{"compound": "single Rh dopant replacing a host atom 3.8 Å under the Ir(100) surface", "method": "r²SCAN+rVV10 on rescaled rev-vdW-DF2 geometries", "remark": "the same calculation in rev-vdW-DF2 missed its lab check on pure metals; the real surface reconstructs, unlike this one", "reaction energy ΔE for host + Rh(s) → Rh-substituted host + Ir(s) [eV]": -0.10}
{"compound": "bare Pt(111)", "system": "band of the Mo-O stretch of O bonded to Mo (one mode per cell) at the reacting site after the step MoO2Cl2 → MoO2Cl* + Cl*, 1.1 nm² cell", "method": "PBEsol", "remark": "such values missed their lab check in r2SCAN+rVV10; the product may have lower forms", "harmonic frequency [cm-1]": 982}
{"compound": "pristine β-Si3N4(0001)", "system": "surface N atom (bonded to 2 Si, and to W of the adsorbate; 0.2 Å below the adsorbate-free surface's top heavy atom) beside the adsorbed product of the step WF5* → WF4* + F* (earlier: WF6 dissociates at its bond to F), surface concentration Γ = 0.67 nm⁻²", "method": "r²SCAN on r²SCAN+rVV10 geometries", "remark": "the surface is metastable, as it has a lower form; the product may have lower forms", "initial-state Bader charge of N (no core hole) [e]": -1.77}
{"compound": "gas-phase dissociation Cr(CO)5(SMe2) → Cr(CO)4(SMe2) + CO", "method": "B2GP-PLYP-D3(BJ)//ωB97X-D3(BJ)", "remark": "not checked against measurements", "bond strength (BDE, 0 K) [eV]": 1.76}
{"compound": "cubic WN", "space_group": "Pm-3m", "system": "Sb dissolved, rich limits from the elemental reference phases or the onset of spontaneous vacancy formation, neglecting secondary compound phases", "method": "r2SCAN", "remark": "not checked against measurements", "equilibrium interstitial diffusion activation energy Q in the W-rich limit, measured from its lowest-energy site [eV]": 5.22, "equilibrium interstitial diffusion activation energy Q in the N-rich limit, measured from its lowest-energy site [eV]": 6.18}
{"compound": "4H-SiC", "space_group": "P63mc", "system": "S_C–N_i pair, 4H polytype, charge 0, spin 1/2, on the hexagonal site of C, about C1 symmetry, nucleus: C with 4 Si at 1.84 to 1.90 Å, 1.88 Å from the atom with the most spin", "method": "r²SCAN on HSE06 geometries", "remark": "this charge is never the stable one", "site spin magnetisation (Voronoi-cell integration) [electrons]": 0.042}
{"compound": "Ba-site co-substituted BaZrO3 perovskite (1 La + 1 Li, 8-f.u. cell)", "system": "Pm-symmetry configuration, lowest in energy of those found, stress σ = 0, pseudocubic directions with c ≥ b ≥ a", "method": "PBEsol", "remark": "not checked against measurements", "a [Å]": 4.140, "unit cell parameter b [Å]": 4.141, "unit-cell dimension c [Å]": 4.173, "cell volume divided by the number of formula units [Å^3]": 71.55, "mean angle subtended at a shared anion by adjacent octahedral cations [°]": 165.1}
{"compound": "HCOOH* → HCO* + OH* on CH2CHCHCH2-precovered Mo(110) (1.8 CH2CHCHCH2/nm²)", "system": "periodic surface cell of 1.12 square nanometres", "method": "rev-vdW-DF2", "remark": "not checked against measurements; the layer has a lower arrangement that the search missed", "reaction energy relative to isolated adsorbed species, without coadsorbate interactions [eV]": -1.50}